Computed values

| Formula | Symmetry | Method | Result |
|---|---|---|---|
| ScMg4Hf | P4/mmm | r2SCAN | DOS at the Fermi level (SOC included) 0.56 per eV per atom; E_coh (SOC) 2.79 eV atom⁻¹ |
| HfCr3Ge2 | P63/mmc | r2SCAN | DOS at the Fermi level (SOC included) 0.41 per eV per atom |
| monoclinic MnO₄Sb | Cm | r2SCAN+U | DOS at the Fermi level (SOC included) 0.05 per eV per atom |
| AuIn2Se | Cmc21 | r2SCAN+rVV10 | DOS at the Fermi level (SOC included) 0.16 per eV per atom |
| Mn2SnS4 | Imma | r2SCAN | DOS at the Fermi level (SOC included) 0.05 per eV per atom |
| rhombohedral Ca₃Sc₃Te₈Y | R3̄m | r2SCAN+rVV10 | DOS at the Fermi level (SOC included) 0.38 per eV per atom |
| K2TaTe3O12 | R-3m | r2SCAN | DOS at the Fermi level (SOC included) 0.15 per eV per atom |
| MgVSn4 | I4/mcm | r2SCAN | DOS at the Fermi level (SOC included) 0.37 per eV per atom |
| orthorhombic ordered Zr₁.₅Ti₁.₅Au | Pmm2 | r2SCAN | DOS at the Fermi level (SOC included) 0.88 per eV per atom |
| tetragonal Au₅Cs₈H | I4̄ | r2SCAN | DOS at the Fermi level (SOC included) 0.92 per eV per atom |
| hexagonal BaIn₉Pt₂ | P6/mmm | r2SCAN | DOS at the Fermi level (SOC included) 0.39 per eV per atom |
| monoclinic MoTa₈W₂ | C2/m | r2SCAN | DOS at the Fermi level (SOC included) 0.85 per eV per atom |
| hexagonal Fe₃MnTa₂ | P6₃/mmc | r2SCAN | DOS at the Fermi level (SOC included) 0.76 per eV per atom; E_coh (SOC) 5.43 eV atom⁻¹ |
| rhombohedral BaPdPtZn | R3m | r2SCAN | DOS at the Fermi level (SOC included) 0.40 per eV per atom |
| orthorhombic Au₂Ba₃Cu | Pnma | r2SCAN | DOS at the Fermi level (SOC included) 0.68 per eV per atom |
| tetragonal Cr₃InPt₁₂ | P4/mmm | r2SCAN | DOS at the Fermi level (SOC included) 1.05 per eV per atom |
| V4SnGeC2 | P-6m2 | r2SCAN | DOS at the Fermi level (SOC included) 0.59 per eV per atom |
| orthorhombic GaIrPtZn | Pmmm | r2SCAN | DOS at the Fermi level (SOC included) 0.26 per eV per atom |
| ZrTa3V8 | P3m1 | r2SCAN | DOS at the Fermi level (SOC included) 1.15 per eV per atom; E_coh (SOC) 5.50 eV atom⁻¹ |
| trigonal Ca₂IrZn₆ | P3̄m1 | r2SCAN | DOS at the Fermi level (SOC included) 0.34 per eV per atom; E_coh (SOC) 2.48 eV atom⁻¹ |
| tetragonal Al₈IrLa₂ | P4/mmm | r2SCAN | DOS at the Fermi level (SOC included) 0.30 per eV per atom; E_coh (SOC) 4.39 eV atom⁻¹ |
| tetragonal Al₄IrSi₂Sr | P4/mmm | r2SCAN | DOS at the Fermi level (SOC included) 0.20 per eV per atom |
| La4CoPt | C2/c | r2SCAN | DOS at the Fermi level (SOC included) 0.89 per eV per atom; E_coh (SOC) 4.62 eV atom⁻¹ |
| tetragonal BaRhSn | P4/nmm | r2SCAN | DOS at the Fermi level (SOC included) 0.85 per eV per atom |
| orthorhombic Co₃Ta₂ | Fdd2 | r2SCAN | DOS at the Fermi level (SOC included) 0.90 per eV per atom; E_coh (SOC) 5.84 eV atom⁻¹ |
| hexagonal O₂Sc₂Te | P6₃/mmc | r2SCAN | DOS at the Fermi level (SOC included) 0.04 per eV per atom |
| MgRh6Bi4 | P-6m2 | r2SCAN | DOS at the Fermi level (SOC included) 0.54 per eV per atom |
| monoclinic Ba₃Pd₂Sb₄ | C2/m | r2SCAN+rVV10 | DOS at the Fermi level (SOC included) 0.36 per eV per atom |
| tetragonal AgAuHf₄ | P4/mmm | r2SCAN | DOS at the Fermi level (SOC included) 0.32 per eV per atom |
| tetragonal Fe₂IrNb | P4/mmm | r2SCAN | DOS at the Fermi level (SOC included) 0.65 per eV per atom; E_coh (SOC) 5.66 eV atom⁻¹ |
| orthorhombic Au₃La₂Y | Cmmm | r2SCAN | DOS at the Fermi level (SOC included) 0.69 per eV per atom |
| tetragonal CuPd₄Pt₄ | I4/mmm | r2SCAN | DOS at the Fermi level (SOC included) 1.34 per eV per atom |